Calculated properties

According to MACE-MPA-0 (machine-learned potential), the Sb_Zn defect (site 2 of 2) in MgZn3Te4 in Pmm2 (sublattice concentration 1/12) has a substitution energy of 2.13 eV.
According to PBEsol, GeSi3 (11-20) in P3m1 (7.8 Å thick hydrogen-passivated film) has an ionization potential of 4.82 eV.